{"compound": "dissociation of adsorbed HCHO into adsorbed HCO and H on CH2CHCH2-precovered Mo(110) (2.7 CH2CHCH2 per nm²)", "system": "supercell area of 1.12 nm²", "method": "harmonic transition-state theory on rev-vdW-DF2", "remark": "this method missed its lab check on clean surfaces' barriers; any barrier to entering the layer is left out", "log₁₀ of the reaction probability per gas-surface collision at 300 °C, without blocking by the layer": 0.0}
{"compound": "ZnO", "system": "palladium substitutional on zinc, charge +2, spin 1, about C3v symmetry, nucleus: O with 3 Zn at 2.00 to 2.01 Å and 1 Pd at 2.01 Å, 2.01 Å from the atom with the most spin", "method": "HSE06", "oxygen-17 hyperfine interaction tensor eigenvalue closest to zero [MHz]": -2.27, "principal component of A(¹⁷O) with the second-largest magnitude [MHz]": -2.27, "oxygen-17 hyperfine interaction tensor eigenvalue farthest from zero [MHz]": 2.93, "core-polarisation term of the isotropic ¹⁷O HFCC [MHz]": -1.38}
{"compound": "HfB2", "space_group": "P6/mmm", "system": "vacancy-mediated vanadium diffusion, substituting for Hf, as a complex with a vacant Hf site", "method": "PBEsol on r2SCAN geometries", "remark": "the same calculation in r2SCAN missed its lab check; may not be converged with the cell's size", "activation energy of diffusion at a fixed vacancy concentration [eV]": 5.87}
{"compound": "4H-SiC(0001), with one OH on each top Si atom", "system": "ordered monolayer of the aminosilane C10H17NSi (O-H* + R-SiMe2(NMe2) → O-SiMe2R* + HNMe2, R = phenyl)", "method": "r2SCAN+rVV10 on rev-vdW-DF2 geometries", "remark": "this kind of calculation missed its lab check; on the hexagonally stacked one of this polytype's two terraces; at one density or more, the reference surface relaxed to a lower form", "optimal packing density among 2.04, 2.44 and 3.05 (lowest energy per molecule) [molecules/nm²]": 2.04}
{"compound": "InP", "system": "helium interstitial migration, path: the lowest for long-range travel, charge 0", "method": "HSE06", "E_m [eV]": 0.52}
{"compound": "(01-12) surface of GaF3 with one extra GaF3 unit", "system": "reaction Ga* + 3 F* + 2 HBr(g) → GaFBr2(g) + 2 HF(g) at the added Ga atom (originally bonded to 6 F), 2.01 nm² supercell", "method": "ωB97M-V//r2SCAN+rVV10", "remark": "r2SCAN+rVV10 missed its lab check on which materials etch", "overall reaction energy per removed atom [eV]": 1.70}
{"compound": "Al0.67Sc0.33N (wurtzite), Mg content 4.17% and Ti content 4.17% of cation sites", "system": "zero stress, one Al28Sc16Ti2Mg2N48 special quasirandom structure (SQS)", "method": "LDA", "remark": "the same calculation in HSE06 missed its lab check", "calculated energy gap (counting any defect levels) [eV]": 2.54}
{"compound": "amorphous SiO2 (low density)", "system": "reaction Si-O + HCl → Si-Cl + H-O of one molecule with one Si-O bond, attack on Si bonded to 4 O, cleaving one 1.64 Å bond to O that bridges 2 Si at 134°, site chosen for low product energy", "method": "PBE0-D3(BJ) on r2SCAN+rVV10 geometries", "remark": "the same calculation in r2SCAN+rVV10 missed its lab check on reaction energies; the glass is a bond-switching model", "ΔE_r with respect to the isolated gas molecule and the empty glass host (exothermic if < 0) [eV]": -0.32}
{"compound": "Ti3SiC2", "space_group": "P6_3/mmc", "system": "vacancy-mediated rhenium diffusion, substituting for Si, as a complex with a vacant Si site", "method": "optB86b-vdW on r2SCAN geometries", "remark": "the same calculation in r2SCAN missed its lab check; diffusion in real samples may be far faster", "E_a for diffusion, equilibrium c_v, vs. bulk Si [eV]": 3.09}
{"compound": "bare Cu(111)", "system": "band of the C-C stretch of CH bonded to two C (mixed with the C-C stretch of CH bonded to two C and Cu; bend of CH bonded to two C and Cu; one mode per cell) at the reacting site after the step RuCp2 → Ru(C5H5)* + C5H5*, 0.9 nm² cell", "method": "r2SCAN+rVV10", "remark": "the product may have lower forms", "mean bond distance of the stretching bonds [Å]": 1.423, "Cartesian spring constant between the bonded atoms along the internuclear axis [eV/Å²]": 26.7, "weight of the assigned motion in the band [%]": 41}
{"compound": "GaAs", "space_group": "F-43m", "system": "Ge on As's site at the perfect screw dislocation, Burgers vector 1/2⟨110⟩, line along ⟨110⟩, core structure: glide set, reconstructed with a double period, one defect per 16.0 Å of line", "method": "dielectric-dependent r2SCAN hybrid on r2SCAN geometries", "remark": "the same calculation in r2SCAN missed its lab check in Si", "segregation energy to the dislocation for charge state -1, sign chosen so that positive means attraction [eV]": 0.54}
{"compound": "uncovered (111) face of gold", "system": "gain peak (mostly the antisymmetric deformation of CH3 bonded to Si) in the infrared difference spectrum (after less before, reacting groups only, field normal to the surface, 20 cm-1 line width) of the step SiMe3(NMe2) → SiMe3* + NMe2*, 1.2 nm² surface cell", "method": "r2SCAN+rVV10", "remark": "such values missed their lab check in r2SCAN+rVV10; the real surface's full reconstruction is left out; the product may have lower forms", "wave number (harmonic) [cm-1]": 1441}
{"compound": "C_O-H complex near the a-HfO2/a-In3GaZn2O8 interface", "system": "2.5 Å from interface 1 on the amorphous In3GaZn2O8 side", "method": "HSE06", "remark": "one site in one model; the passivant doesn't stay bonded at the defect; its depth differs with its charge", "total spin magnetic moment (q = +3) [μ_B]": 0.00}
{"compound": "gaseous nPrCHO", "system": "name: butanal", "method": "binary-encounter-Bethe (BEB) theory on G0W0 levels//ωB97X-D3(BJ)", "remark": "not checked against measurements", "total electron-impact ionization cross section Q_ion(12 eV) [Å²]": 0.156, "total electron-impact ionization cross section Q_ion(15 eV) [Å²]": 1.06, "total electron-impact ionization cross section Q_ion(20 eV) [Å²]": 3.61, "total electron-impact ionization cross section Q_ion(30 eV) [Å²]": 7.71, "total electron-impact ionization cross section Q_ion(50 eV) [Å²]": 11.3, "total electron-impact ionization cross section Q_ion(70 eV) [Å²]": 12.2}
{"compound": "HF2⁻-induced Si-O bond cleavage of the Si(CH2NH2)(OH)2-OSiH3 cluster (low-k film or silane monolayer model) in aqueous solution", "system": "associative attack at 1 molar etchant, with 3 more water molecules included explicitly", "method": "LC-ωPBE-D3(BJ)/SMD//B3LYP-D4", "remark": "this method missed its lab check", "relative Gibbs energy of the pre-reactive complex (25 °C, separated reactants as zero) [kJ mol⁻¹]": -16.2, "G_rel of the 1st TS (forming Si–F bond, 25 °C, zero at separated reactants) [kJ mol⁻¹]": 2.1, "Gibbs free energy change for forming the intermediate adduct from the separated reactants at 25 °C [kJ mol⁻¹]": -20.1, "Gibbs energy at 25 °C of the second transition state, where the silicon–oxygen bond breaks, referenced to infinitely separated reactants [kJ mol⁻¹]": 29.9, "Gibbs free energy of the product complex relative to the separated reactants at 25 °C [kJ mol⁻¹]": 3.6}
{"compound": "Ta-site Zr in amorphous Ta75Si25", "system": "mean across local environments, one per site", "method": "RPBE on r2SCAN geometries", "remark": "not checked against measurements; a learned potential made the glass; only 1 site gave a value; sites were chosen for an easy hop of the host's atom", "impurity–vacancy binding energy with a neighboring V_Ta (positive values mean attraction) [eV]": 0.40, "E_m (hop into adjacent Ta vacancy) [eV]": 0.59, "Q − Q_self for the vacancy hop, with Ta as the self-diffusing atom (barrier difference less binding) [eV]": -0.59}